{"formula": "ZrPtGa", "sg": "P63/mmc", "case": "uniaxial strain ∥ [11-20]: +0.75%", "xc": "HSE06", "minimum optical phonon frequency ω_min at the Γ point (imaginary modes negative) [1/cm]": 50.46}
{"formula": "VCo", "sg": "Cmmm", "xc": "SevenNet-l3i5 (machine-learned potential)", "remark": "doubtful: it relaxed to a cell whose proportions differ from the given one's by over 8%", "minimum optical phonon frequency ω_min at the Γ point (imaginary modes negative) [1/cm]": 123.8}
{"formula": "HCl", "sg": "P63mc", "xc": "PET-OMat-S (machine-learned potential)", "minimum optical phonon frequency ω_min at the Γ point (imaginary modes negative) [1/cm]": -104.8}
{"formula": "Sc3InO6", "sg": "R-3", "xc": "r2SCAN", "minimum optical phonon frequency ω_min at the Γ point (imaginary modes negative) [1/cm]": 113.7, "average electronic part of the relative permittivity": 4.200, "n∞ (orientational average)": 2.050, "birefringence (ne − no)": -0.004}
{"formula": "SrCa2In2As4", "sg": "C2/m", "xc": "r2SCAN", "minimum optical phonon frequency ω_min at the Γ point (imaginary modes negative) [1/cm]": 61.57}
{"formula": "WV3S6Te2", "sg": "P3m1", "xc": "r2SCAN+rVV10", "minimum optical phonon frequency ω_min at the Γ point (imaginary modes negative) [1/cm]": 17.59}
{"formula": "GaCl2I", "sg": "C2/m", "case": "pressurized to 6 GPa", "xc": "rVV10", "remark": "doubtful: it relaxed to a cell whose proportions differ from the given one's by over 8%", "minimum optical phonon frequency ω_min at the Γ point (imaginary modes negative) [1/cm]": -31.78}
{"formula": "ZnSiN2", "sg": "R-3m", "case": "uniaxial strain ∥ [0001]: +2.4%", "xc": "PBEsol", "minimum optical phonon frequency ω_min at the Γ point (imaginary modes negative) [1/cm]": 57.83, "Tr(κL)/3 at 300 K [W m-1 K-1]": 9.969, "lattice contribution to the thermal conductivity normal to the c axis at 300 K [W m-1 K-1]": 13.36, "isotopically pure lattice thermal conductivity κ_pure at 300 K, averaged over x, y and z [W m-1 K-1]": 10.11}
{"formula": "Sr2Se3", "sg": "I41md", "xc": "r2SCAN", "minimum optical phonon frequency ω_min at the Γ point (imaginary modes negative) [1/cm]": 14.93}
{"formula": "BaCa4Cd", "sg": "P4/mmm", "case": "-3% equibiaxial strain in (001)", "xc": "AM05", "minimum optical phonon frequency ω_min at the Γ point (imaginary modes negative) [1/cm]": 37.71}
{"formula": "LaLuCu2O2Se2", "sg": "P4mm", "case": "-2.4% uniaxial strain along [100]", "xc": "PBEsol", "minimum optical phonon frequency ω_min at the Γ point (imaginary modes negative) [1/cm]": 54.99}
{"formula": "27R-SiC", "sg": "R3m", "case": "+1.6% equibiaxial strain in (0001)", "xc": "r2SCAN", "minimum optical phonon frequency ω_min at the Γ point (imaginary modes negative) [1/cm]": 103.2, "average electronic part of the relative permittivity": 6.691, "n∞ (orientational average)": 2.587, "birefringence (ne − no)": 0.018, "observed": "unstrained SiC (3C, F-43m): electronic permittivity 6.52; unstrained SiC (6H, P63mc): refractive index 2.77; unstrained SiC (phase not stated): size of the birefringence 0.043 (visible)"}
{"formula": "Cd7S2Se2Te3", "sg": "R3m", "xc": "PBEsol", "minimum optical phonon frequency ω_min at the Γ point (imaginary modes negative) [1/cm]": 16.79, "Tr(κL)/3 at 300 K [W m-1 K-1]": 3.177, "lattice contribution to the thermal conductivity normal to the c axis at 300 K [W m-1 K-1]": 3.217, "κL along the c axis at 300 K [W m-1 K-1]": 3.097, "isotopically pure lattice thermal conductivity κ_pure at 300 K, averaged over x, y and z [W m-1 K-1]": 3.222}
{"formula": "CsLiS", "sg": "P-6m2", "xc": "PBEsol+D3(BJ)", "minimum optical phonon frequency ω_min at the Γ point (imaginary modes negative) [1/cm]": 117.2}
{"formula": "Zr2As", "sg": "I4/mmm", "case": "same cell size and shape as Ti2As", "xc": "PET-OMat-S (machine-learned potential)", "minimum optical phonon frequency ω_min at the Γ point (imaginary modes negative) [1/cm]": 120.5}
{"formula": "Nb3Pd", "sg": "Pm-3n", "case": "same cell size and shape as V3Pd", "xc": "r2SCAN", "minimum optical phonon frequency ω_min at the Γ point (imaginary modes negative) [1/cm]": 100.8}
{"formula": "RuRh2Pt", "sg": "P4/mmm", "xc": "PBEsol", "minimum optical phonon frequency ω_min at the Γ point (imaginary modes negative) [1/cm]": 105.8, "e-ph resistivity at 300 K (I ∥ ab) [uOhm cm]": 6.817, "phonon contribution to the c-axis resistivity at 300 K [uOhm cm]": 9.613, "electron-phonon coupling constant λ": 0.385, "electron mean free path λ (300 K) [nm]": 7.794}
{"formula": "Pt7Zn", "sg": "Fm-3m", "xc": "BEEF-vdW", "minimum optical phonon frequency ω_min at the Γ point (imaginary modes negative) [1/cm]": 67.15}
{"formula": "ZrNbMo", "sg": "P3m1", "xc": "PBEsol", "minimum optical phonon frequency ω_min at the Γ point (imaginary modes negative) [1/cm]": 142.6, "e-ph resistivity at 300 K (I ∥ ab) [uOhm cm]": 26.64, "phonon contribution to the c-axis resistivity at 300 K [uOhm cm]": 21.80, "electron-phonon coupling constant λ": 0.980, "electron mean free path λ (300 K) [nm]": 3.206}
{"formula": "Li4CdN2", "sg": "R-3m", "xc": "LDA", "minimum optical phonon frequency ω_min at the Γ point (imaginary modes negative) [1/cm]": 160.4}
{"formula": "K2TlCl3", "sg": "Immm", "case": "+1% equibiaxial strain in (100)", "xc": "SevenNet-0 (machine-learned potential)", "minimum optical phonon frequency ω_min at the Γ point (imaginary modes negative) [1/cm]": 35.03}
{"formula": "AlB3As4", "sg": "R3m", "case": "pressurized to 10 GPa", "xc": "PET-MAD-S 1.6 (machine-learned potential)", "minimum optical phonon frequency ω_min at the Γ point (imaginary modes negative) [1/cm]": 66.11}
{"formula": "Ga5P3AsSb", "sg": "R3m", "xc": "r2SCAN", "minimum optical phonon frequency ω_min at the Γ point (imaginary modes negative) [1/cm]": 43.09}
{"formula": "YNbO4", "sg": "F-43m", "xc": "SevenNet-0+D3(BJ) (machine-learned potential)", "minimum optical phonon frequency ω_min at the Γ point (imaginary modes negative) [1/cm]": -63.13}
{"formula": "Cu2CrS4", "sg": "P-42m", "case": "+2% equibiaxial strain in (001)", "xc": "rVV10", "minimum optical phonon frequency ω_min at the Γ point (imaginary modes negative) [1/cm]": 89.13}
{"formula": "CoCu2In2", "sg": "P3m1", "xc": "PET-OMat-S (machine-learned potential)", "minimum optical phonon frequency ω_min at the Γ point (imaginary modes negative) [1/cm]": 99.40}
{"formula": "w-BN", "xc": "PBEsol+D3(BJ)", "minimum optical phonon frequency ω_min at the Γ point (imaginary modes negative) [1/cm]": 469.6}
{"formula": "Cs2NbF4", "sg": "I4/mmm", "xc": "r2SCAN", "minimum optical phonon frequency ω_min at the Γ point (imaginary modes negative) [1/cm]": 34.66}
{"formula": "ScAg3As2O8", "sg": "C2/m", "case": "at 4 GPa", "xc": "SevenNet-0 (machine-learned potential)", "minimum optical phonon frequency ω_min at the Γ point (imaginary modes negative) [1/cm]": -28.95}
{"formula": "ZrHfSe2Te2", "sg": "P2/m", "xc": "r2SCAN+D3(BJ)", "minimum optical phonon frequency ω_min at the Γ point (imaginary modes negative) [1/cm]": 57.94}
{"formula": "AlBAs2", "sg": "P-4m2", "case": "-1.5% equibiaxial strain in (001)", "xc": "r2SCAN", "minimum optical phonon frequency ω_min at the Γ point (imaginary modes negative) [1/cm]": 82.23}
{"formula": "TiPdSn", "sg": "F-43m", "case": "same cell size and shape as HfPdSn", "xc": "r2SCAN", "minimum optical phonon frequency ω_min at the Γ point (imaginary modes negative) [1/cm]": 167.0}